Computed values

Task: estimate the GGA-PBEsol result for Si3GeAs4O2 (P1).
Answer: ⟨d_NN⟩ for Ge 1.842 Å

Task: estimate the GGA-PBE result for WGeSi (Cmcm).
Answer: lowest optical-branch frequency at the BZ center (negative for an imaginary mode) 122.0 cm⁻¹

Task: estimate the GGA-PBE result for Ge on the Al site (Ge_{Al}) in Sc₂Al (P6₃/mmc) (1 in 12) (remark: doubtful).
Answer: DOS near E_F (about ±0.4 eV) 1.081 states/eV per atom

Task: estimate the GGA-PBE result for the (1 1 0) surface plane of L10 AgAu (P4/mmm) (10.3 Å film).
Answer: DOS near E_F (about ±0.2 eV) 0.254 states/eV per atom

Task: estimate the r²SCAN result for the (1 0 0) surface plane of PbSrNb₂O₆ (I4̄2m) (5.7 Å film) (remark: doubtful: the average over energy may be far from the value at the Fermi level itself, and can even change the other way).
Answer: DOS near E_F (about ±0.2 eV) 0.224 states/eV per atom

Q: What does r2SCAN+D3(BJ) give for a neutral Ga vacancy (site 3 of 4) in Ga4AlP4As (Cm) (30-atom cell, from the pure elements) (remark: doubtful: it includes the strain energy of another functional's geometry)?
A: The energy of formation is 5.0 eV.

Task: estimate the BLYP+D3 result for P on the S site (P_{S}) in ordered CdSe₀.₇₅S₀.₂₅ (P4̄3m) (1 in 4).
Answer: calculated width of the largest electronic gap close to E_F 0.598 eV and calculated gap between the highest occupied and lowest unoccupied levels 0.000 eV

Q: What does HSE06@PBE give for the (1 1 0) surface plane of zinc-blende Si₀.₅Ge₀.₅ (21.8 Å film, hydrogen-capped)?
A: The ionization energy is 4.8 eV.

Task: estimate the GGA-PBE result for a neutral Si-on-Pd antisite defect (Si_{Pd}) (site 2 of 3) in PtPd₅Si₃ (Amm2) (36-atom cell).
Answer: DOS near E_F (about ±0.4 eV) 0.234 states/eV per atom

Q: What does GGA-PBEsol give for ordered CdTe₀.₂₅Se₀.₅S₀.₂₅ (P4̄2m)?
A: The hole conductivity effective mass (directional harmonic mean) is 0.136 mₑ.

Q: What does PET-MAD-S 1.6+D3(BJ) (machine-learned potential) give for ordered Cs₀.₅Na₀.₅F (R3̄m)?
A: The bulk modulus B_0 is 35 GPa.

Measurements on MgO (Fm-3m) find an electron affinity of 1 eV.
Q: What does AM05 give for the (1 1 0) surface plane of B3 magnesia (9.8 Å film)?
A: The CBM depth below vacuum is 2.3 eV.